Calculated properties

Compound, System, Functional, Remark, Result
SiGe (F-43m) with Tl on 6.25% of the Ge sites (1.5×10²¹ cm⁻³), "ordered alloy, periodic array of neutral dopants, at the undoped r2SCAN lattice, no spin-orbit coupling", DFT-r2SCAN, "not checked against measurements; the mass is rough, as the band is strongly mixed", band velocity at EF normalised to the undoped value after correction for band folding by the dopant array 0.99
C_O in the W(110)/m-HfO2(010)/W(110) stack, "1.4 Å from the outermost atomic plane of the electrode at interface 1, coordinated by 1 Hf and 2 W, 9.4×10¹³ cm⁻²", DFT-r2SCAN, one site in one model; the defect moves or rebonds away from this site, "ΔN_Bader of the electrode due to the defect (positive for electrons gained) -0.49; d(C–W), shortest bond of the C atom 2.09 Å; Bader charge on C -1.78 e"
amorphous Ga-Zn oxide (Ga:Zn = 2:1), "O atom (neighbours Ga at 1.84 Å (which has 4 O), Ga at 1.84 Å (3 O), Zn at 1.96 Å (4 O); 2.39 Å from the defect) at an O vacancy holding one H (charge -1; as H on metal; the missing O was bonded to 3 Ga; nearest metals Ga at 1.8 Å, Ga at 2.4 Å, Ga at 2.5 Å, Ga at 2.6 Å and Zn at 3.0 Å)", HSE06 on r2SCAN geometries, "such values missed their lab check; a learned potential made the glass; metals trap two of the electrons, and in HSE06 such forms are almost never as stable as charge +1", oxygen-17 quadrupolar coupling C_Q 5.49 MHz; η (EFG) 0.44
reaction Al(acac)(CH3)* → Al(acac)* + CH3* on Mo(111), acac: acetylacetonate, r2SCAN+rVV10//rev-vdW-DF2, the same calculation in rev-vdW-DF2 missed its lab check, transition-state energy relative to the adsorbed reactant 0.70 eV
wurtzite AlN with Mg on 16.7% of the cation sites and Si on 16.7% of the cation sites, "(0001) film at 0% biaxial strain, one quasi-random Al32Mg8Si8N48 cell", DFT (LDA), not checked against measurements, c-axis longitudinal acoustic velocity with piezoelectric stiffening 10.55 km s⁻¹
dissociative electron attachment to gas-phase MnO(OH)2 yielding Mn(OH)2⁻ + O, -, CCSD(T)//ωB97X-D3(BJ), not checked against measurements; some of this molecule's thresholds have a large triples correction; spin-contaminated, "Eth (thermochemical, 0 K) 2.39 eV"
charge-compensated Ba-doped tetragonal ZrO2 (P42/nmc) with Ba on 3.12% of cation sites and vacancies on 1.56% of O sites, "Zr31BaO63 SQS supercell, one configuration, matched to the polar phase's (111) plane at -2% biaxial strain, own lowest-energy orientation", DFT (LDA), "not checked against measurements; the tetragonal cell is distorted, and is tetragonal only on average", shortest axis of the pseudocubic unit cell 5.047 Å; length of the middle pseudocubic axis 5.052 Å; largest pseudocubic lattice parameter 5.135 Å
gaseous In(MeCp)Me2, name: dimethyl(methylcyclopentadienyl)indium, PBE0-D3(BJ)//ωB97X-D3(BJ), not checked against measurements, vertical IE 7.60 eV; first adiabatic ionization energy 7.08 eV; AEA (anion rearranges) 0.54 eV; anion vertical detachment energy (after anion rearrangement) 1.40 eV